At the DFT (r2SCAN) level, carbon on the silicon site next to silicon-site phosphorus in 4H-SiC (Si(k) and Si(k) sites, total magnetization 0 μ_B (q = +1) and 1 μ_B (q = 0)) (remark: one charge is never the lowest (negative U); this method missed its lab check) shows a transition level above valence band (+1/0) of 2.46 eV and a transition level below conduction band (+1/0) of 0.15 eV.
At the DD-r2SCAN level, oxygen-site carbon next to zirconium-site titanium in m-ZrO$_2$ (most stable geometry for each charge state) (remark: its two charges lie on unlike sites or axes; not checked against measurements) shows a transition level above valence band (+2/-2) of 3.60 eV, a pressure coefficient of the transition level's height above the valence band (+2/-2) of 14 meV/GPa and a pressure coefficient of the transition level's depth below the conduction band (+2/-2) of -12 meV/GPa.
At the DFT (r2SCAN) level, an extra Fe atom in amorphous HfO2 (mean over cells' lowest sites) (remark: not checked against measurements; a learned potential made the glass) shows a transition level above valence band (+3/+2) of 1.59 eV and a transition level above valence band (+2/+1) of 2.93 eV.
According to hybrid DFT (HSE06), silicon-site phosphorus next to hafnium-site yttrium in zircon-type HfSiO$_4$ (most stable geometry for each charge state) (remark: not checked against measurements) has a transition level above valence band (+1/0) of 0.03 eV, a pressure coefficient of the transition level's height above the valence band (+1/0) of -8 meV/GPa and a pressure coefficient of the transition level's depth below the conduction band (+1/0) of 32 meV/GPa.
According to DD-r2SCAN, zinc-site magnesium next to zinc on the gallium site in monoclinic InGaZnO$_4$ (P2/m) (cation-ordered cell, M = 1 μB at charge 0, M = 0 μB at charge -1) has a transition level above valence band (0/-1) of 1.27 eV and a transition level below conduction band (0/-1) of 2.81 eV.
According to G0W0 from r2SCAN + r2SCAN relaxation energies, barium-site ruthenium in rhombohedral BaTiO$_3$ (remark: less sure for a partly filled d or f shell; the host's gap is unsure; not converged with the cell's size; not checked against measurements) has a transition level above valence band (+1/0) of 2.61 eV.
According to G0W0 from r2SCAN + r2SCAN relaxation energies, zinc-site silicon in zincblende ZnS (F-43m) (remark: the host's gap may be too narrow; not converged with the cell's size; not checked against measurements) has a transition level above valence band (+2/0) of 2.58 eV.
At the DD-RSH-CAM level, Mn on Ta's site in Ta3N5 (Cmcm) (on the 8f site with 6 N neighbours at a mean 2.09 Å) (remark: less sure for a partly filled d or f shell; this method missed its lab check) shows a transition level above valence band (+1/-1) of 0.25 eV and a transition level below conduction band (+1/-1) of 2.06 eV.
At the DFT (r2SCAN) level, Tc on Al's site in alpha-Al2O3 (R-3c) (net spin 1 μB at charge -1 and 0 μB at charge -2) (remark: this method missed its lab check) shows a transition level above valence band (-1/-2) of 6.07 eV and a transition level below conduction band (-1/-2) of 1.08 eV.
At the DD-RSH-CAM level, silicon-site beryllium in orthorhombic Si$_2$CN$_4$ (Aea2) shows a transition level above valence band (+1/0) of 1.43 eV, a transition level below conduction band (+1/0) of 6.03 eV, a transition level above valence band (0/-1) of 1.99 eV, a transition level below conduction band (0/-1) of 5.47 eV, a transition level above valence band (-1/-2) of 2.73 eV and a transition level below conduction band (-1/-2) of 4.73 eV.
According to r2SCAN with HSE06 band edges, cerium-site calcium in ceria (CeO$_2$) (remark: r2SCAN misplaces the host's 4f levels; the host's gap may be too narrow; the carriers probably lie mostly on the host's atoms) has a transition level above valence band (+1/-2) of 1.06 eV and a transition level below conduction band (+1/-2) of 2.57 eV.
At the rev-vdW-DF2 level, Ni/2H-MoS$_2$ (adatom on a free-standing monolayer, ε$_{xx}$ = ε$_{yy}$ = +4%) (remark: such values missed their lab check) shows a transition level above valence band (+1/0) of -0.25 eV, a transition level below conduction band (+1/0) of 1.15 eV and a transition level relative to the vacuum level (+1/0) of -6.19 eV.